r2SCAN+rVV10 predicts that CaBe2N2 [I4/mcm, No. 140] has a D_calc of 2.75 g/cm³, an E_compound − E_competing phases of -91 meV atom⁻¹ and an atomisation energy per atom of 5.23 eV atom⁻¹.